TiCl4 on pristine rutile-type TiO2(110), coverage 0.87 per nm², intact
functional: r2SCAN+rVV10
remark: at best metastable, as a reacted form is lower in r2SCAN+rVV10
min. d(Cl–Ti), adsorbate Cl to surface Ti: 2.95 angstrom
largest Δd(Ti-Cl) on adsorption: 0.022 angstrom

SiMe2Cl2 adsorbed on bare C54-TiSi2(001), coverage 0.64 per nm², intact
functional: optB88-vdW
remark: the thin slab distorts; the surface is metastable, as it has a lower form; at best metastable, as a reacted form is lower in r2SCAN+rVV10
min. d(Cl–Ti), adsorbate Cl to surface Ti: 2.78 angstrom

CH(SiCl3)CHCHCHCH ring adsorbed on the silicon-terminated (210) face of TiSi (axes ordered b < c < a)
functional: rev-vdW-DF2
minimum bond length from adsorbed-species chlorine to surface titanium: 2.94 angstrom
length of the longest Cl-Si bond within the adsorbed species: 2.09 angstrom
Si-C bond length of the adsorbed species: 1.87 angstrom
maximum C–C bond distance in the adsorbate: 1.50 angstrom